Computed values

DFT (r2SCAN) predicts that HgS<sub>3</sub>Ta in Cmcm has a net spin moment of 0.00 μ_B/atom.

r2SCAN+U gives Mg<sub>4</sub>O<sub>5</sub>V in I4/m a net spin moment of 0.00 μ_B/atom.

r2SCAN+rVV10 gives I<sub>4</sub>InMg in P222 a net spin moment of 0.00 μ_B/atom.

DFT (r2SCAN) gives Li<sub>2</sub>O<sub>3</sub>Ti in P4/nmm a net spin moment of 0.00 μ_B/atom.

r2SCAN+U gives Al<sub>2</sub>Ni<sub>7</sub>O<sub>10</sub> in P-3m1 (remark: the magnetic order is undecided) a net spin moment of 0.11 μ_B/atom.

DFT (r2SCAN) predicts that CrO<sub>6</sub>RaSbSr in F-43m has a net spin moment of 0.00 μ_B/atom.

DFT (r2SCAN) predicts that Li<sub>2</sub>O<sub>4</sub>SiZn in Cmc2<sub>1</sub> has a net spin moment of 0.00 μ_B/atom.

DFT (PBE) predicts that Rh5B4 in P63/mmc has a net spin moment of 0.00 μ_B/atom.

DFT (r2SCAN) predicts that ZrTiS2 in P-6m2 has a net spin moment of 0.00 μ_B/atom.

HSE06+D3 predicts that P<sub>2</sub>S<sub>6</sub>Sn in P312 has a net spin moment of 0.00 μ_B/atom.

DFT (PBE) gives GeHgSr in P6<sub>3</sub>mc a net spin moment of 0.00 μ_B/atom.

DFT (r2SCAN) predicts that Gd2MgTe4 in Fd-3m has a net spin moment of 0.00 μ_B/atom.

hybrid DFT (HSE06) predicts that SrCuCrF7 in C2/c has a net spin moment of 0.00 μ_B/atom.

DFT (r2SCAN) predicts that B<sub>3</sub>C<sub>3</sub>Sc in Pm-3n has a net spin moment of 0.00 μ_B/atom.

DFT (r2SCAN) predicts that CuHf<sub>4</sub>P<sub>4</sub> in P-6m2 has a net spin moment of 0.00 μ_B/atom.

DFT (r2SCAN) gives TaFeRuAl in F-43m a net spin moment of 0.00 μ_B/atom.

DFT (r2SCAN) gives AgFePt<sub>2</sub> in P4/mmm a net spin moment of 0.00 μ_B/atom.

DFT (PBE) predicts that KRh<sub>2</sub>S<sub>2</sub> in I4/mmm has a net spin moment of 0.23 μ_B/atom.

r2SCAN+U gives Cl<sub>6</sub>CoTl<sub>3</sub> in R-3 a net spin moment of 0.22 μ_B/atom.

DFT (r2SCAN) predicts that SrZrO3 in Imma has a net spin moment of 0.00 μ_B/atom.

DFT (PBE) gives sulvanite Cu<sub>3</sub>NbSe<sub>4</sub> a net spin moment of 0.00 μ_B/atom.

DFT (r2SCAN) gives AlHfIr<sub>2</sub> in I4/mmm a net spin moment of 0.00 μ_B/atom.

r2SCAN+rVV10 gives Ag<sub>3</sub>PSe<sub>4</sub> in Pmn2<sub>1</sub> a net spin moment of 0.00 μ_B/atom.

DFT (r2SCAN) gives NaCa2Ir3O9 in Cmcm (remark: the magnetic order is undecided) a net spin moment of 0.26 μ_B/atom.

DFT (r2SCAN) predicts that fergusonite LaNbO<sub>4</sub> in C2/c has a net spin moment of 0.00 μ_B/atom.

r2SCAN+U predicts that Cl<sub>4</sub>VZn in Pmc2<sub>1</sub> has a net spin moment of 0.00 μ_B/atom.

r2SCAN+rVV10 predicts that Cr<sub>2</sub>RbSbTe<sub>2</sub> in P6<sub>3</sub>/mmc has a net spin moment of 0.00 μ_B/atom.

DFT (r2SCAN) predicts that AgCaP in Pnma has a net spin moment of 0.00 μ_B/atom.

DFT (PBE) gives AuCoY<sub>2</sub> in Fm-3m a net spin moment of 0.00 μ_B/atom.

DFT (r2SCAN) predicts that KRh2ZnP in P4/nmm has a net spin moment of 0.00 μ_B/atom.

DFT (r2SCAN) predicts that LiO<sub>3</sub>P in Cc has a net spin moment of 0.00 μ_B/atom.

DFT (PBE) predicts that L10 MnNi has a net spin moment of 0.00 μ_B/atom.